DFT results

* CoCN$_{2}$ in P6$_{3}$/mmc: DFT (r2SCAN) largest magnetic moment from the spin density integrated over an atomic sphere 2.47 μ_B, average spin splitting within 1 eV below the valence band maximum 0.060 eV, mean spin-splitting energy over the first 1 eV of the unoccupied bands 0.00 eV, total energy of the lowest non-AM ordering minus that of the lowest AM ordering 16 meV per magnetic atom
* BiAgK$_{2}$ in Cmcm: r²SCAN+rVV10 B$_{0}$ 19 GPa
* Ga$_{4}$Pt$_{2}$MgY in Amm2: DFT (r2SCAN) reflectance at 450 nm 49 %, reflectance at 550 nm 55 %, reflectance at 633 nm 54 %, reflectance at 650 nm 54 %
* Li$_{3}$TeI in P2$_{1}$/m: r²SCAN+rVV10 electron band mass 0.45 mₑ